At the optB86b-vdW level, InCu2Sn4 in R-3m (-1% biaxial strain in the (11-20) plane) shows an electronic density of states near the Fermi level (within about 0.2 eV) of 0.386 states/eV per atom.
According to HSE06, trigonal BaIn₂H₂ in P3̄m1 has an electronic density of states near the Fermi level (within about 0.2 eV) of 0.031 states/eV per atom, an arithmetic mean of the Voigt and Reuss shear moduli of 30.61 GPa, a Hill Young's modulus EH of 71.29 GPa, an elastic tensor component C11 of 99.65 GPa, an elastic tensor component C12 of 24.15 GPa and an elastic tensor component C13 of 13.87 GPa.